DFT results

Sc2V4O9 (P2/c)
functional: r²SCAN+U
elastic constant (C46): -5.6 GPa

Sc4NiAl3 (P4/mmm)
functional: r²SCAN
plasma frequency: 3.38 eV
rms Fermi velocity: 4.52 ×10⁵ m/s
resistivity times mean free path: 20.4 ×10⁻¹⁶ Ω m²
lowest plasma frequency: 3.07 eV
highest plasma frequency: 3.53 eV
resistivity times mean free path along best axis: 18.8 ×10⁻¹⁶ Ω m²